Calculated properties

formula	symmetry	functional	calculated smallest direct gap [eV]	calculated band gap with SOC [eV]
CaAg2Te2	P-3m1, no. 164	hybrid DFT (HSE06)	1.79	1.52